Calculated properties

KPdBi in Cmcm, no. 63 by r2SCAN+rVV10 -> net magnetic moment μ 0.00 Bohr magnetons per atom
GeAsTe in P3m1, no. 156 by r2SCAN meta-GGA -> net magnetic moment μ 0.00 Bohr magnetons per atom
PbCl2-type ThS2 by HSE06 hybrid DFT -> net magnetic moment μ 0.00 Bohr magnetons per atom
TeSeO4 in Cmc21 by r2SCAN+rVV10 -> net magnetic moment μ 0.00 Bohr magnetons per atom
TiTaSe4 in P2/m by optB86b-vdW -> net magnetic moment μ 0.00 Bohr magnetons per atom
orthorhombic Ca2Si in Pnma, no. 62 by r2SCAN meta-GGA -> net magnetic moment μ 0.00 Bohr magnetons per atom
PtHf2N2Br4 in C2/m, no. 12 by r2SCAN+D4 -> net magnetic moment μ 0.00 Bohr magnetons per atom
TbZnAsO in P4/nmm, no. 129 by r2SCAN meta-GGA (remark: 4f moments left out) -> net magnetic moment μ 0.00 Bohr magnetons per atom